Simulation summary

O vacancy with Mg in place of Hf beside it near the interface of amorphous HfO2 on amorphous In2O3, 0.0 Å into the amorphous HfO2 from interface 1 by HISS (remark: one site in one model; the same calculation in HSE06 missed its lab check) -> (+2/0) charge transition level above the a-In₂O₃ VBM 1.91 eV